N2SrTi [#129] by DFT (r2SCAN) -> clamped-ion dielectric permittivity ε(∞) 7.27
ZnO [Pm-3n] by DFT (r2SCAN) -> clamped-ion dielectric permittivity ε(∞) 3.67, wavenumber of the lowest optical phonon at the Γ point 89 cm-1, maximum phonon frequency ω_max at Γ (with NAC) 664 cm-1; vs experiment: ZnO (wurtzite, P63mc): electronic permittivity 3.7 (298 K)
NaMgBO3 [C2/c] by DFT (r2SCAN) -> clamped-ion dielectric permittivity ε(∞) 2.60, frequency of the lowest-lying optical mode 80 cm-1, maximum phonon frequency ω_max at Γ (with NAC) 1416 cm-1, dielectric factor 1/ε∞ − 1/ε0 in the Fröhlich coupling 0.258
F6H3La [#200] by hybrid DFT (HSE06) -> clamped-ion dielectric permittivity ε(∞) 2.28, wavenumber of the lowest optical phonon at the Γ point 96 cm-1, maximum phonon frequency ω_max at Γ (with NAC) 1795 cm-1